Computed values

compound  symmetry  case  functional  remark  result
WMoS2Te2  Cm  2D slab, 3 layers thick  r2SCAN+D3(BJ)  -  directionally averaged hole effective mass (harmonic mean) 2.547 m₀
Ag4In7Bi  Amm2  -  PW91  -  ΔEf -0.02 eV per atom
ScIn3O6  R3  Cd dopant on an In site (Cd(In)) (site 2 of 3), x_Cd = 16.7%  AM05  -  calculated largest gap near EF 1.885 eV; calculated gap between the highest occupied and lowest unoccupied levels 0.000 eV
TiTaAl6  Cmmm  Cd dopant on an Al site (Cd(Al)) (site 3 of 3), +1.5% (001) epitaxial strain ({110} in tetragonal indexing), dopant fraction 1/24  DFT-r2SCAN  -  DOS near EF (about ±0.4 eV) 0.319 states/eV per atom
CaZrSi2  Amm2  (010) surface plane, 6.1 Å slab  DFT-r2SCAN  -  electronic density of states at the Fermi level N(EF) 0.622 states/eV per atom
K2HgO2  I4/mmm  (100) surface plane, 5.8 Å slab  DFT-PBEsol  -  surface formation energy 0.50 J/m^2
SnSi2Ge3  P3m1  neutral Ge-on-Sn antisite, 24-atom cell  DFT-PBE  -  DOS near EF (about ±0.4 eV) 0.074 states/eV per atom
Al3P2As  P3m1  neutral antisite As on the Al sublattice (As(Al)) (next to 1 As and 3 P), -1.2% biaxial strain in the (0001) plane (cubic {111}), 24-atom supercell, referenced to the pure elements  PET-OMat-S (machine-learned potential)  -  defect formation energy 2.44 eV
NiPS3  C2/m  2D slab, 1-layer slab  DFT (LDA)  not the ground state  magnetic moment per atom 0.00 μB per atom
ordered Sn0.5Si0.5O2  I4_1/amd  (110) surface plane, 7.0 Å slab  DFT-PBE  -  E_vac − E_VBM 7.85 eV
SiP2  Pbam  sheet, 1 layer  r2SCAN+D3(BJ)  -  E_vac − E_VBM 5.60 eV
Zr2Fe  I4/mcm  Cu substituting for Fe, 1 in 8  r2SCAN+rVV10  -  DOS near EF (about ±0.4 eV) 0.936 states/eV per atom
ordered Hf0.25Ti0.75O2  Cm  -  rev-vdW-DF2+U  -  calculated largest gap near EF 2.341 eV; calculated gap between the highest occupied and lowest unoccupied levels 2.341 eV
AlGa2BNP3  Pm  -  DFT-PBEsol  -  avg. NN distance (Ga) 2.012 Å; avg. NN distance (Al) 1.892 Å
ordered Si0.5Ge0.5  P-3m1  (11-20) surface plane, film thickness: 7.9 Å, termination: H  HSEsol  -  calculated minimum direct energy gap 2.370 eV
L10 CuNi  -  Al dopant on a Ni site (Al(Ni)), substitution level 1/16  r2SCAN+rVV10  doubtful  DOS near EF (about ±0.4 eV) 0.916 states/eV per atom